DFT results

LDA on r2SCAN geometries run on C (Fd-3m), shear displacement of 1/2[1-10] across the (111) slip plane, shuffle set, ε_xx = ε_yy = −2% with x and y in the slip plane (remark: not checked against measurements) finished: unstable stacking fault energy (also relaxed sideways) = 9278 mJ/m²